crystal	space group	functional	result
Y2TiMoO8	I-4	HSE06+BSE	ground-state direct-exciton binding energy 0.886 eV; index of refraction at 589 nm (excitons included) 2.212
MgYAlSi2	P3m1	PET-OMat-S (machine-learned potential)	frequency of the lowest Γ-point optical mode (negative values denote imaginary frequencies) 148.7 cm-1
Au$_3$PSe$_4$	Pmn2$_1$	HSE06	atomic volume 25.7 Å³ per atom
Cs$_4$Zn$_2$SnSi	Amm2	PBEsol	average electron effective mass 0.39 m_0